Computed values

tetragonal ZnVTi2 (P4/mmm) by r²SCAN with spin–orbit coupling => anisotropy energy E_ani 0.029 meV per magnetic atom
CrRuAs2 (Pmn21) by r²SCAN with spin–orbit coupling => anisotropy energy E_ani 0.18 meV per magnetic atom
monoclinic FeAgP2O7 (P21/c) by r²SCAN with spin–orbit coupling => anisotropy energy E_ani 0.043 meV per magnetic atom
tetragonal PtNi12Ge3 (P4/mmm) by r²SCAN with spin–orbit coupling => anisotropy energy E_ani -1.0 meV per magnetic atom